Crystal & Space group & Method & Remark & Result \\
\hline
trisilver arsenate & P-43n & DFT-PBEsol & doubtful & electronic density of states near the Fermi level (within about 0.4 eV) 0.110 states/eV per atom \\
hafnium germanate & P-4m2 & LAK & doubtful: it includes the strain energy of another functional's geometry & E_form -2.64 eV/atom \\